Q: What does r²SCAN give for an In atom (bonded to 5 O; 3.90 Å from the defect) at interstitial H (charge +1; as a hydroxyl; nearest metals Zn at 2.4 Å, In at 2.5 Å, Zn at 2.6 Å, Ga at 3.3 Å and Ga at 3.7 Å) in InGaZnO4 in a low-density amorphous state at 4.75 g/cm³ (remark: such values missed their lab check, which had only other elements; a learned potential made the glass)?
A: The C_Q(¹¹⁵In) is 385 MHz and the EFG tensor asymmetry is 0.31.